Compound & Case & Functional & Remark & Result \\
\hline
the gas-phase reaction RuCp(dmpd) + NH3 → RuCp(NH2) + Hdmpd & dmpd: 2,4-dimethylpentadienyl & r²SCAN-D4//PBE0-D3(BJ) & not checked against measurements & reaction enthalpy at 298 K 213.8 kJ/mol \\
gas-phase proton-transfer reaction SiH$_2$I$_2$ + CH$_3$OH → SiH$_2$IOCH$_3$ + HI & - & PBE0-D3(BJ)//ωB97X-D3(BJ) & - & enthalpy of reaction at 298 K -17.8 kJ/mol \\
the gas-phase reaction cyclo[CH(CH2CH3)CH2CH2CH2CH2] → cyclo[C(CH2CH3)CH2CH2CH2CH] + H2 & - & ωB97M(2)//PBE0-D3(BJ) & not checked against measurements & reaction enthalpy at 298 K 108.5 kJ/mol \\
gas-phase oxidative addition MoCp2 + H2O → MoHCp2(OH) & - & PW6B95-D3(BJ)//ωB97X-D3(BJ) & the same calculation in ωB97M-V missed its lab check on transition metals' reaction enthalpies & enthalpy of reaction at 298 K -76.1 kJ/mol \\
gas-phase abstraction Ru(EtCp)2 + OH → Ru(cyclo[C(CH2CH2)CHCHCHCH])(EtCp) + H2O & - & ωB97M-V//ωB97X-D3(BJ) & this method missed its lab check on transition metals' reaction enthalpies & enthalpy of reaction at 298 K -68.4 kJ/mol; ΔG$_r$ at 1 bar and 100 °C -74.7 kJ/mol; ΔG$_r$ at 1 bar and 200 °C -76.8 kJ/mol; ΔG$_r$ at 1 bar and 300 °C -79.2 kJ/mol; ΔG$_r$ at 1 bar and 400 °C -81.6 kJ/mol \\
the gas-phase reaction cyclo[C(CHCH3)CHCHCHCH] → cyclo[C(CCH2)CHCHCHCH] + H2 & - & RPBE//PBE0-D3(BJ) & not checked against measurements & reaction enthalpy at 298 K 144.9 kJ/mol \\
gas-phase reaction Zr(OtBu)4 + NH3 → Zr(NH2)(OtBu)3 + tBuOH & - & r²SCAN-D4//PBE0-D3(BJ) & not checked against measurements & reaction enthalpy at 298 K 82.6 kJ/mol \\
gas-phase reaction Mo(EtCp)(CO)2(NO) + H2 → MoH(CO)2(NO) + EtCpH & - & r²SCAN-D4//PBE0-D3(BJ) & not checked against measurements & reaction enthalpy at 298 K 309.2 kJ/mol \\
gas-phase reaction MoOCl4 + cyclo[OSiH2OSiH2] → MoO(OSiH2OSiH2Cl)Cl3 & second reactant: a molecular model of a siloxane ring of two Si; surface modeled: silica & ωB97M-V//ωB97X-D3(BJ) & not checked against measurements; the new group bends back onto the metal, which a surface may not allow & enthalpy of reaction at 298 K -156.0 kJ/mol; ΔG$_r$ at 1 bar and 100 °C -99.2 kJ/mol; ΔG$_r$ at 1 bar and 200 °C -83.0 kJ/mol; ΔG$_r$ at 1 bar and 300 °C -66.9 kJ/mol; ΔG$_r$ at 1 bar and 400 °C -50.8 kJ/mol \\
gas-phase reaction MoO2(tBu-amd)2 + NH3 → MoO2(NH2)(tBu-amd) + HtBu-amd & tBu-amd: N,N'-di-tert-butylacetamidinato & r²SCAN-D4//PBE0-D3(BJ) & not checked against measurements & reaction enthalpy at 298 K 25.4 kJ/mol \\
gas-phase ligand exchange Ti(N(CH3)2)4 + BH3 → TiH(N(CH3)2)3 + BH2N(CH3)2 & - & r²SCAN-D4//ωB97X-D3(BJ) & not checked against measurements & enthalpy of reaction at 298 K -69.5 kJ/mol \\
gas-phase ligand exchange Cu(Me-amd) + SiH3N(CH3)2 → Cu(N(CH3)2) + SiH3N(C(CH3)(NCH3))(CH3) & Me-amd: N,N'-dimethylacetamidinate & PBE0-D3(BJ)//ωB97X-D3(BJ) & not checked against measurements & enthalpy of reaction at 298 K 67.3 kJ/mol \\
gas-phase reaction NbCl4 → NbCl3 + Cl & - & optB88-vdW//PBE0-D3(BJ) & not checked against measurements & reaction enthalpy at 298 K 418.9 kJ/mol \\
MoO$_2$Cl$_2$ + SiF$_2$ → MoO$_2$(SiClF$_2$)Cl (insertion, gas phase) & - & ωB97M-V//ωB97X-D3(BJ) & this method missed its lab check on transition metals' reaction enthalpies; a species has a lower, rearranged form & enthalpy of reaction at 298 K -100.0 kJ/mol; ΔG$_r$ at 1 bar and 100 °C -42.1 kJ/mol; ΔG$_r$ at 1 bar and 200 °C -25.6 kJ/mol; ΔG$_r$ at 1 bar and 300 °C -9.1 kJ/mol; ΔG$_r$ at 1 bar and 400 °C 7.3 kJ/mol \\
InCl$_3$ + SiH$_2$Cl$_2$ → InHCl$_2$ + SiHCl$_3$ (gas-phase ligand exchange) & - & CCSD(T)//ωB97X-D3(BJ) & not checked against measurements & enthalpy of reaction at 298 K -0.7 kJ/mol \\
the gas-phase reaction Al(CH3CH(CH2)CH3)I2 → AlI2 + CH3CH(CH2)CH3 & - & r²SCAN-D4//PBE0-D3(BJ) & not checked against measurements & reaction enthalpy at 298 K 287.8 kJ/mol \\